First-principles data

Within HSE06 on r2SCAN geometries, a Ga atom (bonded to 6 O; 2.54 Å from the defect) at interstitial H (charge -1; as a hydroxyl; nearest metals Ga at 2.4 Å, Ga at 2.5 Å, Ga at 2.7 Å, In at 2.8 Å and Ga at 2.9 Å) in glassy InGaZnO$_4$ (remark: such values missed their lab check; a learned potential made the glass; it may ionize in a larger cell; metals trap two of the electrons, and in HSE06 such forms are almost never as stable as charge +1) is found to have a ⁷¹Ga NMR quadrupolar coupling parameter C_Q of -18.4 MHz.